Computed values

With TASK, we obtain for Cd2Mg2SeTe3 (Pmm2) an electron effective mass of 0.22 electron masses.
With DFT-r2SCAN, we obtain for ScAl5N6 (P3m1) (+3% biaxial strain in the (0001) plane) (remark: without LO-TO splitting) a highest zone-center phonon of 836 cm⁻¹.
Calculations on CaScS2 (P6_3/mmc) with DFT-r2SCAN yield a resistivity from phonons at 300 K (in the basal plane) of 29.80 μΩ cm, a resistivity from phonons at 300 K (along c) of 30.66 μΩ cm, an electron-phonon coupling constant λ of 0.332 and an electrons' mean free path at 300 K of 6.071 nm.
Calculations on Rb2TeO4 (I-42m) with SevenNet-0+D3(BJ) (machine-learned potential) (remark: without LO-TO splitting) yield a highest zone-center phonon of 765 cm⁻¹.
With SevenNet-l3i5 (machine-learned potential), we obtain for MnAlSi (P4/nmm) (remark: doubtful: it relaxed to a cell whose proportions differ from the given one's by over 8%) a highest zone-centre vibration of the computed cell of 377.2 cm⁻¹.
With MACE-MPA-0 (machine-learned potential), we obtain for Sr2AgAuO4 (C2/m) a shear modulus (Hill average) of 29.71 GPa, a Young's modulus (Hill average) of 78.68 GPa, a Poisson's ratio (Hill average) of 0.324, a longitudinal speed of sound in a polycrystal of 4.054 km/s, a transverse speed of sound in a polycrystal of 2.069 km/s and an elastic Debye temperature of 272.4 K.
With DFT-PBEsol, we obtain for LaAgPt2Tl2 (Cccm) a volume of 21.6 Å³ per atom.
With DD-r²SCANH, we obtain for AlInGaBAs4 (Pm) (at 6 GPa) a computed band gap of 1.04 eV.